DFT results

anisotropic Eliashberg theory in r²SCAN predicts that 211 MAX phase Ta2AlC has a r2SCAN superconducting critical temperature from the anisotropic Eliashberg equations of 0.0 K.

anisotropic Eliashberg theory in r²SCAN predicts that ZrIrSi (Pnma, #62) has a r2SCAN superconducting critical temperature from the anisotropic Eliashberg equations of 4.8 K. Experiment gives it a superconducting temperature of 2.04 K (C37 (Co2Si type)).

anisotropic Eliashberg theory in r²SCAN predicts that vanadium aluminum carbide MAX phase has a r2SCAN superconducting critical temperature from the anisotropic Eliashberg equations of 0.2 K.

anisotropic Eliashberg theory in r²SCAN predicts that VW3 (Fm-3m, #225) has a r2SCAN superconducting critical temperature from the anisotropic Eliashberg equations of 0.0 K.

anisotropic Eliashberg theory in r²SCAN gives CaNiGeN (P4/nmm, #129) a r2SCAN superconducting critical temperature from the anisotropic Eliashberg equations of 0.0 K.

anisotropic Eliashberg theory in r²SCAN predicts that Ti4ZnGa5 (P4/m) has a r2SCAN superconducting critical temperature from the anisotropic Eliashberg equations of 0.0 K.

anisotropic Eliashberg theory in r²SCAN predicts that Ti3C2N (Immm, #71) has a r2SCAN superconducting critical temperature from the anisotropic Eliashberg equations of 0.6 K.

anisotropic Eliashberg theory in r²SCAN gives ZrTi2Ga4 (I4/mmm, #139) a r2SCAN superconducting critical temperature from the anisotropic Eliashberg equations of 0.7 K.

anisotropic Eliashberg theory in r²SCAN gives Pr3Re2N6 (I4/mmm, #139) a r2SCAN superconducting critical temperature from the anisotropic Eliashberg equations of 13.8 K.

anisotropic Eliashberg theory in r²SCAN gives osbornite (titanium mononitride) a r2SCAN superconducting critical temperature from the anisotropic Eliashberg equations of 12.1 K. In the lab, TiN (Fm-3m) shows a superconducting temperature of 5.6 K (rock-salt (B1)).